First-principles data

the Boltzmann equation for a metal (r2SCAN, scaled by Ziman's formula, with PBEsol's spin-orbit correction) gives ScHfB$_4$ (Pmma) (spin-orbit: if heavy) an electrical resistivity due to phonon scattering at 77 K in the Ziman approximation, using r2SCAN with any correction for spin-orbit interaction of 0.46 micro-ohm cm. the Boltzmann equation for a metal (r2SCAN, scaled by Ziman's formula, with PBEsol's spin-orbit correction) predicts that TaMoCN (Pmm2) (spin-orbit: if heavy) has an electrical resistivity due to phonon scattering at 77 K in the Ziman approximation, using r2SCAN with any correction for spin-orbit interaction of 1.67 micro-ohm cm.